{"formula": "GaAs(100)-(2×2), ending in As-S pairs", "case": "recoil ejection of S from the surface, S given 7.263 eV along the outward surface normal, 2 S-Ga and 1 S-As bonds to the rest of the surface, Δz = 0.35 Å below the highest atom, 1.28 nm² cell, 0 K, single run", "xc": "r2SCAN molecular dynamics", "rise of the S (at 93.7 fs) [Å]": 3.55, "rise of the S (at 117.76 fs) [Å]": 4.04, "rise of the S (at 142.9 fs) [Å]": 4.50}